formula & case & method & remark & net growth per cycle of molybdenum at a deposition temperature of 300 °C [atoms/nm²] & net growth per cycle of molybdenum at a deposition temperature of 400 °C [atoms/nm²] \\
\hline
Mo deposition on an Mo(321) substrate by thermal ALD with sequential exposures to MoO$_2$Br$_2$ and then CH$_3$OH & doses: 10 Pa for 2 s then 100 Pa for 10 s, with 5 s purges & a mean-field microkinetic model on r2SCAN+rVV10//rev-vdW-DF2 (worse than guessing on published processes) & this model missed its lab check; every site acts as a step edge in the model; saturation is unsure, as dense layers rebuild the surface; no growth of Mo, with solid MoO2 favoured; that may be false, as this functional puts deposition too far uphill & 0.00 & 0.00 \\